Computed values

Q: What does BLYP give for HfZrO4 in Cmmm?
A: The relative energy vs. the P-4m2 polymorph is -31.41 meV atom⁻¹.

Task: estimate the r²SCAN result for alpha-BiNbO₄.
Answer: relative energy vs. the P-4m2 polymorph -278.6 meV atom⁻¹

Task: estimate the LDA+U result for ordered Mg₀.₅Zn₀.₅O in P3m1, no. 156.
Answer: relative energy vs. the P-4m2 polymorph -14.44 meV atom⁻¹

Q: What does PET-OMat-S (machine-learned potential) give for ordered Cd₀.₅Zn₀.₅Te in R3m, no. 160?
A: The relative energy vs. the P-4m2 polymorph is 8.59 meV atom⁻¹.

Task: estimate the PBEsol result for M'-O₄TaY.
Answer: relative energy vs. the P-4m2 polymorph -195.9 meV atom⁻¹

Q: What does PET-MAD-S 1.6 (machine-learned potential) give for LuO₄Ta in P2/c, no. 13 (remark: doubtful: this method may have relaxed the cell to another structure than the given one)?
A: The relative energy vs. the P-4m2 polymorph is -176.8 meV atom⁻¹.

Task: estimate the revPBE result for AlTaO4 in P2/c (remark: doubtful: it includes the strain energy of another functional's geometry).
Answer: relative energy vs. the P-4m2 polymorph -207.0 meV atom⁻¹

Q: What does PBEsol+U give for ordered Hf₀.₅Ti₀.₅O₂ in P2₁/c, no. 14?
A: The relative energy vs. the P-4m2 polymorph is -74.70 meV atom⁻¹.

Task: estimate the revPBE result for O₄ScTa in C2/c, no. 15 (remark: doubtful: it includes the strain energy of another functional's geometry).
Answer: relative energy vs. the P-4m2 polymorph -95.25 meV atom⁻¹